Calculated properties

compound & symmetry & system & functional & average DOS within approximately ±0.4 eV of the Fermi level [states/eV per atom] \\
\hline
Ti6C5S & C2/m & - & mBEEF & 0.285 \\
Ca$_2$ScIn$_9$ & I4/mmm, no. 139 & at the lattice parameters of Ca$_2$LaIn$_9$ & PBEsol & 0.525 \\